formula	symmetry	system	theory	remark	result
Pt3Al2	P63/mmc	(0001) surface, 19.4 Å thick	HSE06	doubtful: it includes the strain energy of another functional's geometry	surface energy 1.2 J/m²
full-Heusler ScAu2Al	-	(110) surface, 4.6 Å thick	vdW-DF-cx	doubtful: it includes the strain energy of another functional's geometry	surface energy 1.6 J/m²
RbGeO6I	P312	(11-20) surface, 5.1 Å thick	r2SCAN	-	electron affinity 4.3 eV
VCo8	I4/mmm	(110) surface, 10.4 Å thick	r2SCAN	doubtful	work function 4.3 eV